Simulation summary

missing O atom near the interface of amorphous Al₂O₃ with amorphous SiO₂, 2-coordinated site (all Si) in amorphous SiO₂, 5.9 Å away from interface 1 by r2SCAN (remark: one site in one model; shallow levels aren't counted) -> equilibrium trap charge state with EF at Ev of a-Al₂O₃ 2 e, charge state of lowest formation energy at the conduction band minimum of amorphous Al₂O₃ 0.00 e